Simulation summary

[BEEF-vdW] BiSbV2O8 (P2): computed band gap = 2.42 eV
[r2SCAN+SOC] RuGa2Al6 (P-62m): atomic volume = 15.8 Å³/atom
[SevenNet-0 (machine-learned potential)] TaMoZn4 (F-43m) (remark: without LO-TO splitting): highest phonon wavenumber at q = 0 (without LO–TO splitting) = 329 1/cm
[DFT-PBEsol] BaSrPtO3 (C2/m): hole effective mass (harmonic mean over directions) = 1.506 m0, G_VRH = 52.01 GPa, modulus of elasticity (Hill average) = 134.2 GPa, Hill-averaged Poisson ratio = 0.290, longitudinal wave velocity of the polycrystalline aggregate = 4.669 km s⁻¹, polycrystalline transverse sound velocity = 2.537 km s⁻¹
[DFT-PBEsol] ordered Mg0.5Cd0.5SiP2 (I-4): bulk modulus B0 = 80 GPa
[DFT-PBEsol] ordered TaAs1.25P0.75 (P1): bulk modulus B0 = 158 GPa
[DFT (LDA)] face-centered cubic Pd: bulk modulus B0 = 226 GPa [measured: bulk modulus = 180.8 GPa (fcc)]
[vdW-DF3-opt1] NiAs-type NbS, +1.5% biaxial strain parallel to (10-10) (remark: without LO-TO splitting): highest phonon wavenumber at q = 0 (without LO–TO splitting) = 375 1/cm
[MACE-MPA-0 (machine-learned potential)] Ta3TiC2 (P-3m1): atomic volume = 13.7 Å³/atom
[PET-OMAD-S (machine-learned potential)] Rb3TeF (Pm-3m), +3% biaxial strain in the (001) plane, other dimensions held: lowest optical phonon frequency at Γ (imaginary shown as negative) = 42.25 1/cm
[DFT-PBEsol] CsKAuP (P21/m), at 4 GPa: lowest optical phonon frequency at Γ (imaginary shown as negative) = 45.18 1/cm
[rVV10] Lu2S2BrI (Pmm2): lowest optical phonon frequency at Γ (imaginary shown as negative) = 43.89 1/cm
[mBJ] Na2CuAsS4 (I-42m): average electron effective mass = 0.72 m0
[rev-vdW-DF2] Ba2NF (R-3m): atomic volume = 23.2 Å³/atom
[DFT-r2SCAN] Al4BSb5 (Imm2): atomic volume = 27.0 Å³/atom
[TASK] In4GaAs2P3 (R3m): hole effective mass (harmonic mean over directions) = 0.194 m0